Computed values

monoclinic cesium lithium copper bromide Cs3LiCu2Br8 (space group #12) by r2SCAN+U+rVV10 => E_f -1.3 eV per atom
Sb(SH)S (space group Pnma) by HSE06 => calculated band gap 2.4 eV
monoclinic silver palladium fluoride AgPdF6 (space group #9) by r2SCAN => m_e* 11.00 m_0
tetragonal ytterbium nickel phosphide YbNi4P2 (space group #136) by r2SCAN => ytterbium 5d density of states at the Fermi energy per eV per ytterbium atom 0.42, ytterbium 4f density of states at the Fermi energy per eV per ytterbium atom 1.18, nickel 3d density of states at the Fermi energy per eV per nickel atom 0.76, phosphorus 3p density of states at the Fermi energy per eV per phosphorus atom 0.42
monoclinic magnesium mercury ruthenium oxide Mg2Hg2RuO6 (space group #12) by r2SCAN => number of electrons in occupied 5d states per Hg atom 9.7, Hg 5d-band center vs. VBM (occupied states) -7.77 eV, number of electrons in occupied 4d states per Ru atom 5.9, Ru 4d-band center vs. VBM (occupied states) -3.25 eV, number of electrons in occupied 2p states per O atom 5.1, O 2p-band center vs. VBM (occupied states) -3.86 eV
cubic Cs2LiCmCl6 (space group #225) by r2SCAN+rVV10 => mean net atomic charge of Cs from Bader analysis 0.88 e, mean net atomic charge of Li from Bader analysis 0.92 e, average Bader charge of Cm 2.03 e, mean net atomic charge of Cl from Bader analysis -0.78 e
tetragonal Cr2Ni9Zn intermetallic (space group #123) by r2SCAN+SOC => anisotropy constant K 0.35 MJ/m³, E_MAE 0.096 meV per magnetic atom, μ₀H_a 3.7 T, dimensionless magnetic hardness (κ) 2.80, theoretical (BH)_max 11 kJ/m³, spin magnetisation 0.24 T
orthorhombic SrLa3Ru intermetallic (space group #65) by r2SCAN => unscreened Drude plasma energy 2.32 eV, lowest unscreened intraband plasma energy over electric-field directions 2.17 eV, lowest plasmon frequency 9.52 eV, −ε_1/ε_2 at 633 nm 0.07, solar absorptivity of the opaque material 43 %, visible transmittance T_vis at a film thickness of 10 nm 28 %
tetragonal mercury tin selenide Hg2SnSe4 (space group #121) by r2SCAN+rVV10 => energy separation between the two highest valence bands 0.00 eV
BaZn4Sn3 (space group P4/mmm) by r2SCAN => interband part of Im ε(ω) at a photon energy of 0.5 eV 46, interband part of Im ε(ω) at a photon energy of 0.75 eV 39, interband part of Im ε(ω) at a photon energy of 1 eV 36, interband part of Im ε(ω) at a photon energy of 1.25 eV 40, interband part of Im ε(ω) at a photon energy of 1.5 eV 23, interband part of Im ε(ω) at a photon energy of 2 eV 20
tetragonal gadolinium technetium silicide GdTcSi (space group #129) by r2SCAN => magnitude of the Tc quadrupole coupling constant 44.9 MHz, position of the highest-frequency peak in the technetium NQR spectrum 7.48 MHz, Si-site V_zz 0.48 ×10²¹ V/m², Si quadrupolar asymmetry parameter η_Q 0.00
monoclinic Ba3RhAu intermetallic (space group #11) by r2SCAN => unscreened Drude plasma energy 2.08 eV, lowest unscreened intraband plasma energy over electric-field directions 1.52 eV, lowest plasmon frequency 8.02 eV, solar absorptivity of the opaque material 54 %, visible transmittance T_vis at a film thickness of 10 nm 37 %, energy width ΔE of the hyperbolic window 0.00 eV